According to PET-MAD (a learned potential), O hopping along O-Si⁴⁺-O at a Si(110)/SiO2 interface, model G (around 33: Si-O-Si 147° and 150°) at -0.1% strain has an energy change in the hop of 0.320 eV and a migration barrier of 0.669 eV.
At the HSE06 (CP2K, on relaxed structures) level, Si migration along the Si⁰-Si²⁺-O path at the Si(110)/SiO₂ interface (model D, entry 25, Si-Si bond length 2.35 Å, Si-O-Si bond angle 134°) shows an energy change in the hop of 0.952 eV and a migration barrier of 1.20 eV.
According to PET-MAD (a learned potential), C migration along the C(Si³⁺ site)–C(O site)–C(Si⁴⁺ site) path at the Si(111)/SiO₂ interface (model A, across site 40, Si–O–Si angle 159°) has an energy change in the hop of 0.000 eV and a migration barrier of 3.80 eV.
At the PET-MAD (a learned potential) level, B hopping along O-Si⁴⁺-O at a thick rough Si(001)/SiO2 interface, model C (around 32: Si-O-Si 147° and 149°) at -5.0% strain with charge +1 shows an energy change in the hop of -0.293 eV and a migration barrier of 1.98 eV.
At the PET-MAD (a learned potential) level, As hopping along O-Si⁴⁺-O at a rough Si(001)/SiO2 interface (around 27: Si-O-Si 156° and 132°) shows an energy change in the hop of 0.506 eV and a migration barrier of 1.31 eV.
According to PET-MAD (a learned potential), C hopping along NH(for O)-Si⁴⁺-NH(for O) at a Si(001)/SiO2 interface, model A (around 4: Si-O-Si 126° and 162°) at -3.0% strain has an energy change in the hop of 2.18 eV and a migration barrier of 3.72 eV.
At the PET-MAD (a learned potential) level, Sb migration along the Si⁰-Si³⁺-O path at the Si(001)/SiO₂ interface under +0.4% strain (model B, entry 5, Si-Si bond length 2.34 Å, Si-O-Si bond angle 137°) shows an energy change in the hop of 0.957 eV and a migration barrier of 1.18 eV.
According to PET-MAD (a learned potential), As hopping along O-Ge(for Si⁴⁺)-O at a Si(001)/SiO2 interface, model A (around 12: Si-O-Si 136° and 139°) has an energy change in the hop of 0.439 eV and a migration barrier of 1.88 eV.
According to PET-MAD (a learned potential), O diffusion via Pb(Si⁰ site)→Si²⁺→CH₂(O site) in Si(111)/SiO₂ interface model A (entry 20, d(Si–Si) = 2.39 Å, ∠Si–O–Si = 135°) has an energy change in the hop of 0.627 eV and a migration barrier of 3.01 eV.
At the HSE06 level, Se diffusion via the Ge-Si²⁺-O path (Ge on the Si⁰ site) at the SiO₂/Si(001) interface (model B, -1.5% strain, entry 21, d(Si-Si) = 2.35 Å, ∠Si-O-Si = 142°) shows an energy change in the hop of 2.53 eV and a migration barrier of 3.52 eV.
At the PET-MAD (a learned potential) level, a-SiO₂ model B with N migrating along O-Si(IV)-O around site 141 (Si-O-Si = 164° and 145°) shows an energy change in the hop of -0.620 eV and a migration barrier of 1.70 eV.
According to PET-MAD (a learned potential), gallium migration via Si³⁺–Si³⁺–O in Si(001)/SiO₂ interface model B (entry 1, d(Si–Si) = 2.26 Å, ∠Si–O–Si = 123°) has an energy change in the hop of 1.91 eV and a migration barrier of 1.92 eV.
According to PET-MAD (a learned potential), O hopping along O-Ge(for Si⁴⁺)-O in amorphous SiO2, model E (around 31: Si-O-Si 120° and 120°) has an energy change in the hop of 0.193 eV and a migration barrier of 1.75 eV.
At the PET-MAD (a learned potential) level, Ge hopping along Si²⁺-O-Si⁴⁺ at a rough Si(001)/SiO2 interface (across 15: Si-O-Si 142°) shows an energy change in the hop of 0.689 eV and a migration barrier of 1.79 eV.
According to HSE06, Cu jump (q = +1) via O–Si⁴⁺–O in a-SiO₂ (model B, site 55, θ(Si–O–Si) = 130°, 135°) has an energy change in the hop of 0.824 eV and a migration barrier of 0.824 eV.
At the PET-MAD (a learned potential) level, the S jump along the O-Si⁴⁺-O unit at site 21, with Si-O-Si bond angles of 150° and 141°, in SiO₂/Si(001) interface model B at an applied strain of +6.0% shows an energy change in the hop of -0.539 eV and a migration barrier of 1.50 eV.